First-principles data

We ran GGA-PBEsol on the (10-10) surface of Zr2CN [R-3m] (3.8 Å film) and found that its WF is 2.59 eV.
We ran optB88-vdW on a thin (110)-oriented layer of ScNbGa2 (approximately 8 Å thick, with Ti on the outermost Nb sites) and found that its WF is 3.87 eV.
When a 2D form of vulcanite CuTe (layer count 1) is calculated with optB86b-vdW, the WF is 4.70 eV.
We ran PBE+D3 on a substitutional gallium impurity at the silicon site (Ga_{Si}) in a sheet of SiS2 (sublattice concentration 1/8) and found that its WF is 6.54 eV.